Computed values

[PBEsol] tetragonal InYN2 (P4/nmm, no. 129), (100) facet, 8.6 Å thick film: calculated band gap E_g = 0.00 eV
[PBE+D4] orthorhombic GaAu (Pnma, no. 62), (001) facet, 6.5 Å thick film: calculated band gap E_g = 0.00 eV [experiment: bulk GaAu (B31, Pnma): band gap = 0 eV (a metal, no gap)]
[LDA] Sr3CaCd4Br16, sheet: calculated band gap E_g = 3.00 eV
[PBEsol] rhombohedral NbTaLi2O6 (R3, no. 146): calculated band gap E_g = 3.37 eV